Calculated properties

Crystal  System  Method  Remark  ⁷¹Ga quadrupole coupling C_Q (eQV_zz/h) [MHz]
amorphous Ga-Zn oxide (Ga:Zn = 2:1)  Ga atom (bonded to 4 O at 1.82 to 1.90 Å), defect-free, quenched sample 3  HSE06 on r2SCAN geometries  such values missed their lab check; a learned potential made the glass  -17.1